Computed values

Within r2SCAN meta-GGA, N at the Σ11 (113)[1-10] symmetric tilt grain boundary in fcc Cu (most stable interstitial site, one solute atom per 0.85 nm²) (remark: this method missed its lab check) is found to have a segregation energy with respect to the interstitial solute in bulk Cu (negative if bound) of -0.61 eV.